Computed values

With hybrid DFT (HSE06), we obtain for an O vacancy near the interface of HfO2 on GaN(0001) (3.7 Å into the amorphous HfO2 from interface 1, the Ga face, (0001), of GaN against HfO2, at a site bonded to 3 Hf) (remark: one site in one model; this method missed its lab check) a one third of the trace of the 177Hf hyperfine tensor A, atom with the most spin, charge state +1 of 195.5 MHz.
Calculations on V_O + 2 H near the m-HfO₂(001)/a-SiO₂ interface (z = 5.9 Å into m-HfO₂, with z = 0 at interface 1) with hybrid DFT (HSE06) (remark: one site in one model; its depth differs with its charge; this method missed its lab check) yield a one third of the trace of the 177Hf hyperfine tensor A, atom with the most spin, charge state -3 of 4.3 MHz.
Calculations on an O vacancy near the interface of amorphous La2O3 on amorphous HfO2 (2.2 Å into the amorphous HfO2 from interface 2, at a site bonded to 4 Hf) with hybrid DFT (HSE06) (remark: one site in one model; this method missed its lab check) yield a one third of the trace of the 177Hf hyperfine tensor A, atom with the most spin, charge state -1 of 49.3 MHz.